DFT results

Ga2S3 monolayer (α-In2Se3 prototype), ε_xx = ε_yy = -2%, uniform P → −P switching in a fixed cell by DFT (PBEsol) (remark: not checked against measurements) => switching barrier 99.86 meV per 5-atom cell
single-layer In2Se3 (α-In2Se3 prototype), ε_xx = ε_yy = -1%, uniform P → −P switching in a fixed cell by r2SCAN+rVV10 (remark: not checked against measurements) => switching barrier 28.04 meV per 5-atom cell